Computed values

Formula, Space group, Case, Theory, Remark, Result
MoRu₃, #156, "uniaxially strained by +3% along [0001], zero transverse strain", GGA-PBE, -, DOS near E_F (about ±0.4 eV) 0.981 states/eV per atom; energy relative to the unstrained structure 20.64 meV atom⁻¹; uniaxial stress (tension positive) 15.15 GPa
HfTi₃Si₄, #11, "(001) biaxial strain, ε = -1.5%", WC, -, DOS near E_F (about ±0.4 eV) 0.385 states/eV per atom
GdIr₃, #166, -, GGA-PBEsol, -, DOS near E_F (about ±0.4 eV) 0.933 states/eV per atom; spin polarization P close to the Fermi level 2.27 %; largest atomic spin magnetic moment 6.795 Bohr magnetons
HfZr₄NbN₆, #8, "(001) biaxial strain, ε = -3%", r²SCAN, -, DOS near E_F (about ±0.4 eV) 0.307 states/eV per atom; energy relative to the unstrained structure 41.37 meV atom⁻¹; mean in-plane stress σ_∥ (positive = tensile) -19.76 GPa
Pt₄SSe₄Te₃, #156, -, LDA+SOC, "doubtful: the average over energy may be far from the value at the Fermi level itself, and can even change the other way", DOS near E_F (about ±0.4 eV) 0.348 states/eV per atom
KMnH3, Pm-3m, spins ferromagnetic, GGA-PBEsol, doubtful, DOS near E_F (about ±0.4 eV) 0.410 states/eV per atom; spin polarization P close to the Fermi level -65.71 %
HfZrMo4N6, R3, +1.6% biaxial strain in the (0001) plane, rSCAN, -, DOS near E_F (about ±0.4 eV) 0.445 states/eV per atom
Nb5Si3, P63/mcm, at 8 GPa, optB88-vdW, -, DOS near E_F (about ±0.4 eV) 0.684 states/eV per atom
In2Al4N5Sb, P3m1, at 3 GPa, GGA-PBE, -, DOS near E_F (about ±0.4 eV) 0.111 states/eV per atom
Hf₂WMo₃N₆, #156, at 6 GPa, WC, -, DOS near E_F (about ±0.4 eV) 0.352 states/eV per atom
InB₇P₈, #25, -, r2SCAN+D3(BJ), -, DOS near E_F (about ±0.4 eV) 0.076 states/eV per atom
tungsten trisulfide, #191, -, GFN1-xTB (tight binding), -, DOS near E_F (about ±0.4 eV) 0.304 states/eV per atom; relative total energy (P4/nmm phase taken as zero) 26.39 meV atom⁻¹